Computed values

[r2SCAN+rVV10] In3Al7Sb10 (Cm): magnetic moment = 0.00 μB per atom
[r2SCAN+D4] Bi2Pt2AuTe4 (C2/m): magnetic moment = 0.00 μB per atom
[r2SCANh] Li3Nb2VO6 (Cmcm, #63): volume = 9.0 Å³ per atom
[r2SCAN+rVV10] BiInTe2 (R-3m), interstitial H: binding energy of one added H atom = -1.25 eV, volume that one added H atom takes up = -3.3 Å³, change of the cell's net moment with one H atom added = 0.00 μB
[r2SCAN] LiZr2Ta3N6 (P6_3/mcm, #193): density = 10.53 g/cm³, energy above competing phases = -37 meV/atom, cohesive energy = 7.07 eV/atom, states at Fermi level = 0.01 per eV per atom
[r2SCAN] Ba9Pd6O2 (R3, #146), (10-14) face: surface energy = 0.51 J/m²
[r2SCAN+rVV10] Sr4Bi2O (I4/mmm, #139): volume = 34.5 Å³ per atom
[r2SCAN+rVV10] Tl7RuP8O16F16 (C2/m): formation energy = -2.20 eV per atom
[PBEsol] calcium metaborate (CaB2O4) (Pbcn, #60): formation energy = -2.76 eV per atom; vs expt.: formation enthalpy = -2027.1 kJ/mol, or -3.0014 eV/atom (298 K)
[r2SCAN] MnHf2N4 (Fd-3m, #227): density = 9.10 g/cm³, energy above competing phases = 320 meV/atom, cohesive energy = 6.11 eV/atom, states at Fermi level = 0.32 per eV per atom
[r2SCAN] Zr2Sb2N (P-3m1, #164): magnetic moment = 0.00 μB per atom
[r2SCAN] ScFe6In2Sn4 (P6/mmm, #191) (remark: the magnetic order is undecided): magnetic moment = 0.00 μB per atom